Crystal & System & Theory & Remark & N(E_F) in cation plane 1 [per eV per cation] & N(E_F) in cation plane 2 [per eV per cation] & N(E_F) in cation plane 3 [per eV per cation] & N(E_F) in cation plane 4 [per eV per cation] & N(E_F) in cation plane 5 [per eV per cation] & N(E_F) in cation plane 6 [per eV per cation] \\
\hline
a shorted capacitor of wurtzite Al0.67Sc0.33N (0001) between Pt(111) electrodes & 8 cation planes thick, ordered alloy with zigzag chains of the rarer cation, fcc Pt strained to fit the film, abrupt single-domain model, polarized from bottom to top, with one added H atom in the layer of cation plane 7 from the bottom, one per 55 Å², neutral cell, planes counted from the interface that the polarization points away from & r2SCAN+rVV10 & not checked against measurements & 0.020 & 0.0027 & 0.00033 & 7.3e-05 & 0.00016 & 0.00034 \\
a shorted capacitor of polar (Pca21) Hf0.5Zr0.5O2 (001) between Ti-ended TiN(111) electrodes & 8 cation planes thick, ordered alloy, rock-salt TiN strained to fit the film, abrupt single-domain model, polarization counted from cubic fluorite, with Zr in place of all the outermost cations at its top interface, polarized away from the top interface, planes counted from the interface that the polarization points away from & r2SCAN+rVV10 & not checked against measurements; the film became distorted at an interface & 0.20 & 0.016 & 0.0018 & 0.00031 & 0.0012 & 0.014 \\
a shorted capacitor of polar (Pca21) Hf0.5Zr0.5O2 (111) between Rh(111) electrodes & 6 cation planes thick, ordered alloy, fcc Rh strained to fit the film, abrupt single-domain model, polarization counted from cubic fluorite, with 1 O added for each outermost cation at its top interface, polarized away from the top interface, planes counted from the interface that the polarization points away from & r2SCAN+rVV10 & not checked against measurements & 0.0097 & 0.00047 & 2.8e-05 & 0.00015 & 0.0036 & 0.061 \\